First-principles data

compound & system & functional & remark & HOMO offset relative to the polar Pca2_1 film, with levels aligned at the anions [eV] & conduction-band-minimum shift from the polar Pca21 film's value, anion-aligned [eV] \\
\hline
lanthanum-doped HfO2 in the polar Pca2_1 phase, La on 6.25% of cation sites with compensating V_O on 1.56% of O sites & Hf30La2O63 SQS supercell, one configuration, matched to the polar phase's (111) plane at -2% biaxial strain, own lowest-energy orientation & HSE06 on r2SCAN+rVV10 geometries & not checked against measurements & -0.01 & 0.17 \\
P21/c monoclinic phase of HfO2 with Sn dopants occupying 6.25% of cation sites & Hf30Sn2O64 SQS supercell, one configuration, matched to the polar phase's (111) plane at +2% biaxial strain, own lowest-energy orientation & HSE06 on r2SCAN+rVV10 geometries & not checked against measurements & -0.13 & -0.09 \\
Be-doped m-HfO2 (P21/c), 3.12 cat% Be, with 1.56% compensating O vacancies & Hf31BeO63 SQS supercell, one configuration, matched to the polar phase's (001) plane at -2% biaxial strain, own lowest-energy orientation & HSE06 on r2SCAN+rVV10 geometries & not checked against measurements & 0.06 & 0.03 \\
beryllium-doped ZrO2 in the polar Pca2_1 phase, Be on 3.12% of cation sites with compensating V_O on 1.56% of O sites & Zr31BeO63 SQS supercell, one configuration, matched to the polar phase's (001) plane at +2% biaxial strain, own lowest-energy orientation & HSE06 on r2SCAN+rVV10 geometries & not checked against measurements & -0.08 & -0.07 \\
Lu-doped m-HfO2 (P21/c), 6.25 cat% Lu, with 1.56% compensating O vacancies & Hf30Lu2O63 SQS supercell, one configuration, matched to the polar phase's (001) plane at 0% biaxial strain, own lowest-energy orientation & HSE06 on r2SCAN+rVV10 geometries & not checked against measurements & -0.07 & 0.18 \\
Ga-doped antipolar orthorhombic Pbca ZrO2 with 6.25% Ga on the cation sites and 1.56% charge-compensating O vacancies on the O sites & Zr30Ga2O63 SQS supercell, one configuration, matched to the polar phase's (111) plane at 0% biaxial strain, own lowest-energy orientation & HSE06 on r2SCAN+rVV10 geometries & not checked against measurements & -0.03 & 0.05 \\
monoclinic (P21/c) HfO2 with In on 6.25% of the cation sites and compensating vacancies on 1.56% of the O sites & clamped to the polar phase's (111) plane at 0% biaxial strain, in its own lowest orientation, one quasi-random Hf30In2O63 cell & HSE06 on r2SCAN+rVV10 geometries & not checked against measurements; the monoclinic phase is strongly distorted & -0.09 & -0.06 \\
Al-doped antipolar orthorhombic Pbca Hf0.5Zr0.5O2 with 6.25% Al on the cation sites and 1.56% charge-compensating O vacancies on the O sites & Hf15Zr15Al2O63 SQS supercell, one configuration, matched to the polar phase's (001) plane at +1% biaxial strain, own lowest-energy orientation & HSE06 on r2SCAN+rVV10 geometries & not checked against measurements & 0.02 & 0.21 \\
cerium-doped Hf0.5Zr0.5O2 in the polar Pca2_1 phase, Ce on 12.5% of cation sites & Hf14Zr14Ce4O64 SQS supercell, one configuration, matched to the polar phase's (111) plane at 0% biaxial strain, own lowest-energy orientation & HSE06 on r2SCAN+rVV10 geometries & not checked against measurements & 0.00 & 0.00 \\
O-deficient t-ZrO2 (P42/nmc) with 3.12% of O sites vacant and uncompensated & lattice-matched to the (001) plane of the polar phase at 0% biaxial strain, in its own lowest-energy orientation, Zr32O62 supercell & HSE06 on r2SCAN+rVV10 geometries & not checked against measurements & 0.46 & 0.19 \\